First-principles data

Within r²SCAN, scandium on the yttrium site in YZrZn2 [Fm-3m] (site fraction 1/8) is found to have an energy of substitution of -0.2 eV.

Within HSE, Th2Ge (101) [I4/mcm] (9.3-Å-thick slab) (remark: doubtful: it includes the strain energy of another functional's geometry) is found to have a surface formation energy of 1.4 J/m^2.

Pb2Ti3O8 (110) [C2/m] (16.0-Å-thick slab) was studied in r²SCAN+rVV10, where its surface formation energy equals 0.8 J/m^2.

When undoped Al2Se3 (defect wurtzite, P63mc) is measured, the band gap is 3.1 eV (300 K). Within mTASK, indium on the aluminum site in Al2Se3 [I41md] (site fraction 1/16) is found to have a calculated widest DOS gap near the Fermi level EF of 3.650 eV and a calculated E_gap (HOMO-LUMO) of 3.650 eV.

CaMg2PBi [P3m1] was studied in PET-OMAD-S+D3(BJ) (machine-learned potential), where its elastic modulus C44 equals 40.72 GPa, its isotropic Poisson ratio (VRH) equals 0.237, its longitudinal acoustic velocity (polycrystalline average) equals 4.504 km s⁻¹, its transverse sound velocity vt of the polycrystalline aggregate equals 2.644 km s⁻¹ and its elastic-constant Debye temperature TD equals 302.9 K.

Sb substituting for Sn (next to 3 Se and 3 Te) in Pb4Sn2SeTe5 [P3m1] (1 in 6) was studied in r²SCAN, where its lattice constant a equals 4.526 angstrom and its mean dopant–neighbour distance over the 6 closest atoms equals 3.074 angstrom.

L12 Pt3Sn was studied in SG4, where its near-Fermi-level density of states (DOS, window half-width ≈ 0.4 eV) equals 0.351 states/eV per atom.

A slab model of the (110) surface of MnCo2Al (approximately 10 Å thick, with Sn on the outermost Al sites) was studied in r²SCAN, where its electron work function equals 4.5 eV.

The (100) surface of KBH4 [P42/nmc] (9.3 Å film) was studied in DFT-LDA, where its calculated band gap Eg equals 5.2 eV.

The (101) surface of Gd2O2Te [I4/mmm] (3.7 Å film) was studied in PBEsol+SOC, where its highest spin magnetic moment among all atomic sites equals 6.722 Bohr magnetons and its maximum absolute local orbital moment equals 0.025 Bohr magnetons.

Within r²SCAN+SOC, ScCuGe (10-10) [P-62m] (16.7-Å-thick slab) is found to have an electron work function of 3.1 eV.

Within DFT-LDA, a sheet of ZrSnSe4 [C2/m] (2 layers) is found to have an electron work function of 6.1 eV.

Ba2SrS3 (10-10) [P-3m1] (15.2-Å-thick slab) was studied in AM05, where its ionisation energy equals 3.1 eV.

Within r²SCAN, a neutral vacancy on the silicon sublattice (site 3 of 4) in Sn2Si2Ge3 [P1] (42-atom supercell) is found to have a calculated E_gap (HOMO-LUMO) of 0.000 eV.

Within optB88-vdW, La6AlSb2 (10-10) [P-62m] (14.7-Å-thick slab) is found to have an electron work function of 2.9 eV.

Sc3RhGa2 [P4/mmm] was studied in GGA-PBEsol, where its near-Fermi-level density of states (DOS, window half-width ≈ 0.2 eV) equals 0.504 states/eV per atom.

Within r²SCAN, BaAuGe2 (001) [Cmcm] (11.2-Å-thick slab) is found to have a near-Fermi-level density of states (DOS, window half-width ≈ 0.2 eV) of 0.461 states/eV per atom.

SrMg5Se6 [C2/m] was studied in ωB97X, where its calculated band gap Eg equals 7.7 eV.

Arsenic on the selenium site in RbAg3Se2 [P-3m1] (site fraction 1/12) was studied in DFT-LDA (remark: doubtful: the moment doesn't fit the electron count, so bands are partly filled on this k-mesh), where its calculated widest DOS gap near the Fermi level EF equals 1.343 eV and its calculated E_gap (HOMO-LUMO) equals 0.000 eV.

Within revM11, antimony on the vanadium site in Y2VO5 [C2/c] (site fraction 1/4) (remark: doubtful) is found to have a calculated widest DOS gap near the Fermi level EF of 8.625 eV.

Rubidium on the barium site in BaMg2AgGa [I4mm] (site fraction 1/5) was studied in r²SCAN, where its energy of substitution equals 1.5 eV.

Al substituting for Fe (site 2 of 3) in Fe5Pt4Ni7 [Pmmm] (20% Al) was studied in GGA-PBEsol, where its near-Fermi-level density of states (DOS, window half-width ≈ 0.4 eV) equals 0.877 states/eV per atom, its spin polarisation near the Fermi level equals -46.49 %, its M_tot per cell equals 16.84 Bohr magnetons and its highest spin magnetic moment among all atomic sites equals 3.032 Bohr magnetons.

Experimentally, undoped InSe (γ, R3m) has a band gap of 1.26 eV (single crystal, 300 K, direct). Within HSE, palladium on the selenium site (site 1 of 2) in 3R-InSe (doped with 12.5% palladium) is found to have a calculated widest DOS gap near the Fermi level EF of 0.517 eV and a calculated E_gap (HOMO-LUMO) of 0.517 eV.

Pt2CuAl3 [P4/mmm] was studied in SevenNet-l3i5 (machine-learned potential), where its volume equals 14 Å³/atom.